DFT results

LAK on r2SCAN geometries gives an O atom (bonded to 1 In, 1 Ga and 1 Zn; 3.83 Å from the defect) at an O vacancy holding one H (charge -1; as H on metal; the missing O was bonded to 2 In and 2 Zn; nearest metals Zn at 1.8 Å, Zn at 1.9 Å, In at 2.1 Å, In at 2.5 Å and Zn at 3.6 Å) in amorphous indium gallium zinc oxide with an atomic ratio of In:Ga:Zn = 4:2:3 (remark: such values missed their lab check; a learned potential made the glass; it may ionize in a larger cell; metals trap two of the electrons, and in HSE06 such forms are almost never as stable as charge +1; the sign means little, as η is near 1) a C_Q(¹⁷O) of 4.05 MHz.
r2SCAN meta-GGA gives an O atom (bonded to 1 In, 1 Ga and 1 Zn; 3.41 Å from the defect) at interstitial H (charge -1; as a hydroxyl; nearest metals Ga at 2.3 Å, Zn at 2.6 Å, In at 2.8 Å, In at 2.8 Å and Zn at 2.9 Å) in amorphous InGaZnO4 of low density (5.53 g/cm³) (remark: such values missed their lab check; a learned potential made the glass; it may ionize in a larger cell; metals trap two of the electrons, and in HSE06 such forms are almost never as stable as charge +1; includes a lasting rearrangement of the glass) a C_Q(¹⁷O) of 5.99 MHz and a quadrupolar asymmetry of 0.56.
LAK on r2SCAN geometries predicts that an O atom (bonded to 1 Ga and 2 Zn; to 1 In, 1 Ga and 2 Zn without the defect; 3.94 Å from the defect) at an O vacancy (charge +2; the missing O was bonded to 1 In and 3 Zn; nearest metals Zn at 2.2 Å, In at 2.4 Å, Zn at 2.8 Å, Ga at 3.0 Å and Zn at 3.0 Å) in amorphous indium gallium zinc oxide with an atomic ratio of In:Ga:Zn = 1:3:6 (remark: such values missed their lab check; a learned potential made the glass) has a C_Q(¹⁷O) of 2.87 MHz.
r2SCAN meta-GGA predicts that an O atom (bonded to 3 In; to 4 In without the defect; 2.77 Å from the defect) at interstitial H (charge -1; as a hydroxyl; nearest metals In at 2.4 Å, In at 2.6 Å, In at 2.6 Å, In at 2.9 Å and In at 3.0 Å) in amorphous InZnO_x (In/Zn = 5/1) (remark: such values missed their lab check; a learned potential made the glass; it may ionize in a larger cell; metals trap two of the electrons, and in HSE06 such forms are almost never as stable as charge +1; includes a lasting rearrangement of the glass; the sign means little, as η is near 1) has a C_Q(¹⁷O) of 4.31 MHz and a quadrupolar asymmetry of 0.92.
HSE06 on r2SCAN geometries predicts that an O atom (bonded to 3 In and 1 Zn at 2.06 to 2.38 Å) in amorphous indium gallium zinc oxide with an atomic ratio of In:Ga:Zn = 4:1:1 (defect-free, quenched sample 3) (remark: such values missed their lab check; a learned potential made the glass; the sign means little, as η is near 1) has a C_Q(¹⁷O) of 3.58 MHz.
LAK on r2SCAN geometries gives an O atom (bonded to 3 Ga; 3.13 Å from the defect) at interstitial H (charge +1; as a hydroxyl; nearest metals Ga at 2.3 Å, Ga at 2.4 Å, Ga at 2.5 Å, In at 3.1 Å and In at 3.2 Å) in amorphous In-Ga oxide (In:Ga = 1:5) (remark: such values missed their lab check; a learned potential made the glass) a C_Q(¹⁷O) of 4.46 MHz.
LAK on r2SCAN geometries predicts that an O atom (bonded to 2 Ga and 1 Zn; 2.56 Å from the defect) at an O vacancy holding two H (charge 0; as two H on metals; the missing O was bonded to 2 In and 1 Ga; nearest metals In at 1.8 Å, Ga at 2.1 Å, In at 2.4 Å, Ga at 3.1 Å and Zn at 3.4 Å) in amorphous indium gallium zinc oxide with an atomic ratio of In:Ga:Zn = 3:1:2 (remark: such values missed their lab check; a learned potential made the glass; includes a lasting rearrangement of the glass) has a C_Q(¹⁷O) of 5.28 MHz.
HSE06 on r2SCAN geometries predicts that an O atom (bonded to 3 In; to 4 In without the defect; 2.83 Å from the defect) at interstitial H (charge +1; as a hydroxyl; nearest metals In at 2.5 Å, In at 2.6 Å, In at 2.7 Å, In at 2.7 Å and In at 2.7 Å) in amorphous In2O3 (remark: such values missed their lab check; a learned potential made the glass) has a C_Q(¹⁷O) of 2.71 MHz.
LAK on r2SCAN geometries predicts that an O atom (bonded to 2 Ga and 1 Zn; 2.59 Å from the defect) at an O vacancy (charge +2; the missing O was bonded to 2 Ga and 1 Zn; nearest metals Zn at 2.1 Å, Ga at 2.7 Å, Ga at 2.9 Å, Ga at 3.3 Å and Ga at 3.3 Å) in amorphous In-Ga-Zn oxide (In:Ga:Zn = 1:2:1) (remark: such values missed their lab check; a learned potential made the glass; includes a lasting rearrangement of the glass) has a C_Q(¹⁷O) of 4.38 MHz.
HSE06 on r2SCAN geometries gives an O atom (bonded to 3 In; 3.51 Å from the defect) at an O vacancy holding two H (charge +2; as one H on metal and a hydroxyl; the missing O was bonded to 3 In; nearest metals In at 1.9 Å, In at 2.1 Å, In at 2.3 Å, In at 3.1 Å and Ga at 3.3 Å) in amorphous indium gallium zinc oxide with an atomic ratio of In:Ga:Zn = 2:1:1 (remark: such values missed their lab check; a learned potential made the glass) a C_Q(¹⁷O) of 3.28 MHz.
r2SCAN meta-GGA predicts that an O atom (bonded to 2 In and 1 Ga; 3.86 Å from the defect) at interstitial H (charge -1; as H on metal; nearest metals In at 1.9 Å, In at 2.2 Å, In at 2.5 Å, In at 3.4 Å and In at 3.6 Å) in amorphous indium gallium zinc oxide with an atomic ratio of In:Ga:Zn = 10:1:1 (remark: such values missed their lab check; a learned potential made the glass; usually not the lowest form at this charge; includes a lasting rearrangement of the glass) has a C_Q(¹⁷O) of 5.61 MHz and a quadrupolar asymmetry of 0.63.
HSE06 on r2SCAN geometries gives an O atom (bonded to 2 In and 1 Ga; 1.65 Å from the defect) at interstitial H (charge -1; as a hydroxyl; nearest metals In at 2.6 Å, Ga at 2.7 Å, In at 2.8 Å, In at 2.9 Å and In at 2.9 Å) in amorphous In-Ga-Zn oxide (In:Ga:Zn = 2:2:1) (remark: such values missed their lab check; a learned potential made the glass; the structure isn't a minimum in HSE06; metals trap two of the electrons, and in HSE06 such forms are almost never as stable as charge +1; includes a lasting rearrangement of the glass) a C_Q(¹⁷O) of -4.45 MHz.
r2SCAN meta-GGA predicts that an O atom (bonded to 2 In and 2 Zn at 2.02 to 2.18 Å) in amorphous In-Zn oxide (In:Zn = 1:1) (defect-free, quenched sample 4) (remark: such values missed their lab check; a learned potential made the glass) has a C_Q(¹⁷O) of -2.37 MHz and a quadrupolar asymmetry of 0.22.
r2SCAN with semicore states gives an O atom (bonded to 2 Ga and 1 Zn at 1.82 to 2.08 Å) in amorphous indium gallium zinc oxide with an atomic ratio of In:Ga:Zn = 1:3:2 (defect-free, quenched sample 1) (remark: such values missed their lab check; a learned potential made the glass) a C_Q(¹⁷O) of 4.63 MHz.
r2SCAN meta-GGA gives an O atom (bonded to 3 In and 1 Ga; 2.89 Å from the defect) at interstitial H (charge +1; as a hydroxyl; nearest metals Ga at 2.4 Å, Ga at 2.7 Å, In at 2.7 Å, Zn at 2.8 Å and Ga at 2.9 Å) in amorphous In-Ga-Zn oxide (In:Ga:Zn = 2:3:1) (remark: such values missed their lab check; a learned potential made the glass) a C_Q(¹⁷O) of -3.42 MHz and a quadrupolar asymmetry of 0.56.
r2SCAN meta-GGA gives an O atom (bonded to 2 Ga and 1 Zn; 3.04 Å from the defect) at an O vacancy holding two H (charge +2; as one H on metal and a hydroxyl; the missing O was bonded to 3 Ga; nearest metals Ga at 1.8 Å, Ga at 1.9 Å, Ga at 2.2 Å, Ga at 3.4 Å and Ga at 3.7 Å) in amorphous GaZnO_x (Ga/Zn = 5/1) (remark: such values missed their lab check; a learned potential made the glass) a C_Q(¹⁷O) of 4.46 MHz and a quadrupolar asymmetry of 0.45.
LAK on r2SCAN geometries predicts that an O atom (bonded to 1 Ga and 3 Zn; 2.89 Å from the defect) at interstitial H (charge -1; as H on metal; nearest metals Zn at 1.7 Å, Zn at 1.7 Å, Zn at 2.8 Å, Ga at 2.8 Å and Zn at 3.1 Å) in amorphous GaZnO_x (Ga/Zn = 1/2) (remark: such values missed their lab check; a learned potential made the glass; usually not the lowest form at this charge) has a C_Q(¹⁷O) of 3.23 MHz.
r2SCAN meta-GGA predicts that an O atom (bonded to 3 Ga; 2.77 Å from the defect) at an O vacancy holding two H (charge +2; as one H on metal and a hydroxyl; the missing O was bonded to 3 Ga; nearest metals Ga at 1.8 Å, Ga at 1.8 Å, Ga at 2.6 Å, Ga at 3.1 Å and Ga at 3.5 Å) in amorphous Ga2O3 (remark: such values missed their lab check; a learned potential made the glass) has a C_Q(¹⁷O) of 6.46 MHz and a quadrupolar asymmetry of 0.49.
r2SCAN meta-GGA predicts that an O atom (bonded to 2 In and 2 Zn; 3.82 Å from the defect) at interstitial H (charge -1; as a hydroxyl; nearest metals In at 2.3 Å, Zn at 2.3 Å, In at 2.4 Å, In at 2.5 Å and In at 2.9 Å) in amorphous InZnO_x (In/Zn = 2/1) (remark: such values missed their lab check; a learned potential made the glass; it may ionize in a larger cell; metals trap two of the electrons, and in HSE06 such forms are almost never as stable as charge +1; includes a lasting rearrangement of the glass) has a C_Q(¹⁷O) of 3.87 MHz and a quadrupolar asymmetry of 0.27.
HSE06 on r2SCAN geometries gives an O atom (bonded to 2 In and 2 Zn at 2.00 to 2.29 Å) in amorphous In-Zn oxide (In:Zn = 1:3) (defect-free, quenched sample 3) (remark: such values missed their lab check; a learned potential made the glass) a C_Q(¹⁷O) of 1.86 MHz.
r2SCAN meta-GGA predicts that an O atom (bonded to 1 In and 3 Zn; 3.25 Å from the defect) at interstitial H (charge -1; as a hydroxyl; nearest metals In at 2.3 Å, Zn at 2.4 Å, Zn at 2.5 Å, Zn at 2.5 Å and Zn at 2.6 Å) in amorphous InZnO_x (In/Zn = 1/5) (remark: such values missed their lab check; a learned potential made the glass; metals trap two of the electrons, and in HSE06 such forms are almost never as stable as charge +1) has a C_Q(¹⁷O) of 2.37 MHz and a quadrupolar asymmetry of 0.85.
r2SCAN meta-GGA predicts that an O atom (bonded to 1 In and 3 Zn; 3.24 Å from the defect) at an O vacancy holding one H (charge +1; as H on metal; the missing O was bonded to 1 In, 1 Ga and 2 Zn; nearest metals Ga at 1.8 Å, Zn at 2.0 Å, In at 2.1 Å, Zn at 2.7 Å and Zn at 3.0 Å) in amorphous indium gallium zinc oxide with an atomic ratio of In:Ga:Zn = 5:1:6 (remark: such values missed their lab check; a learned potential made the glass) has a C_Q(¹⁷O) of 2.71 MHz and a quadrupolar asymmetry of 0.77.
LAK on r2SCAN geometries predicts that an O atom (bonded to 1 In and 2 Ga; 3.42 Å from the defect) (the higher in coupling of 2 such) at interstitial H (charge +1; as a hydroxyl; nearest metals In at 2.6 Å, In at 2.7 Å, In at 2.7 Å, In at 3.0 Å and Ga at 3.0 Å) in amorphous InGaO_x (In/Ga = 1/1) (remark: such values missed their lab check; a learned potential made the glass; includes a lasting rearrangement of the glass) has a C_Q(¹⁷O) of 6.13 MHz.
HSE06 on r2SCAN geometries gives an O atom (neighbours Ga at 1.93 Å (which has 4 O), Zn at 1.97 Å (4 O), In at 2.24 Å (5 O), In at 2.25 Å (4 O); 2.79 Å from the defect) at an O vacancy (charge 0; the missing O was bonded to 1 In and 2 Ga; nearest metals In at 1.1 Å, Ga at 1.5 Å, Ga at 3.2 Å, Ga at 3.3 Å and Ga at 3.4 Å) in amorphous indium gallium zinc oxide with an atomic ratio of In:Ga:Zn = 1:4:1 (remark: such values missed their lab check; a learned potential made the glass; includes a lasting rearrangement of the glass) a C_Q(¹⁷O) of -3.35 MHz and a quadrupolar asymmetry of 0.80.